hexagonal BaAs (barium arsenide) (P6̄2m, hexagonal)
functional: r2SCAN+rVV10
net spin moment: 0.00 Bohr magnetons per atom

tetragonal Nd₃In₄Ge (neodymium indium germanide) (I4/mcm, tetragonal)
functional: DFT-r2SCAN
volumetric mass density: 7.47 g/cc
decomposition energy (negative if stable): 6 meV atom⁻¹
Fermi-level density of states: 0.52 per eV per atom

h-gallium telluride
functional: AMSET (on r2SCAN's bands)
electron mobility (μe) in the PD: 323.7 cm² V⁻¹ s⁻¹
hole mobility in the photodiode: 266.4 cm² V⁻¹ s⁻¹

rhombohedral AsCdGaS (R3m, rhombohedral)
functional: HSE06, on the structure from r2SCAN+rVV10
ε∞ (HSE06): 7.77

tetragonal Tl₂HgSnSe₄ (thallium mercury tin selenide) (I4̄2m, tetragonal)
functional: HSE06 with spin-orbit coupling where it matters, at 300 K
m*_DOS,e (HSE06): 0.58 m₀

orthorhombic GaLiSTe (I2₁2₁2₁, orthorhombic)
functional: strained cells' levels (r2SCAN, without spin-orbit coupling)
CBM deformation potential E_def: 1.7 eV

rhombohedral Sc-Rh-Zn compound Sc₃Rh₄Zn (R3̄m, rhombohedral)
functional: DFT-r2SCAN
modulus of rigidity (G): 65 GPa
modulus of elasticity: 172 GPa

orthorhombic Li₃MgGe (lithium magnesium germanide) (Cmcm, orthorhombic)
functional: r2SCAN+rVV10
volumetric mass density: 2.34 g/cc
decomposition energy (negative if stable): 31 meV atom⁻¹
crystal binding energy relative to isolated atoms: 2.46 eV atom⁻¹
Fermi-level density of states: 0.19 per eV per atom

cubic Mg₄Rh₇P₆ (magnesium rhodium phosphide) (Im3̄m, cubic)
functional: r2SCAN+rVV10
net spin moment: 0.00 Bohr magnetons per atom

Ho4PdZn3 (P4/mmm)
functional: DFT-r2SCAN
E_f: -0.55 eV atom⁻¹

Al2Se3 (Cc)
functional: DFT-r2SCAN
lattice thermal conductivity κa at 300 K from r2SCAN BTE calculations: 4.97 W m-1 K-1
b-axis lattice thermal conductivity at 300 K from the Boltzmann transport equation with r2SCAN: 4.20 W m-1 K-1
κL along c at 300 K (r2SCAN-BTE): 6.93 W m-1 K-1
Λ at κ_cum/κL = 0.5 (r2SCAN phonon BTE, 300 K): 87.1 nm
average lattice thermal conductivity κL at 300 K without isotope scattering (Boltzmann transport equation, r2SCAN): 5.34 W m-1 K-1
four-phonon contribution to the total scattering rate of heat-carrying phonons at 300 K (BTE, r2SCAN): 12.0 %

cubic BCl₃Y₃ (I4₁32, cubic)
functional: r2SCAN, for the best-conducting or the mean polarisation
remark: above a zero of ε1 at 1.37 eV that is too damped to count
lowest plasmon energy ħω_p (highest-conductivity or averaged polarization): 11.66 eV